Calculated properties

Within r2SCAN, a (001)-oriented CrIr4 surface (#87) (7.5-Å-thick slab) is found to have a N(E) within ~0.2 eV of E_F of 1.057 states/eV per atom, an electron spin polarization in an energy window around E_F of 29.79 % and a largest local magnetic moment (spin contribution) of 3.478 μB. Within r2SCAN+rVV10, a (110)-oriented Y4RuNi3 surface (#123) (11.8-Å-thick slab) is found to have a N(E) within ~0.2 eV of E_F of 0.710 states/eV per atom. Within vdW-DF2, a (110) film of Hf5RuRh4 (about 9 Å thick, with Co for the outermost Rh) is found to have a N(E) within ~0.2 eV of E_F of 0.661 states/eV per atom. a (001)-oriented Sr3Au2Ge2 surface (#12) (21.7-Å-thick slab) was studied in PBEsol, where its N(E) within ~0.2 eV of E_F equals 0.720 states/eV per atom.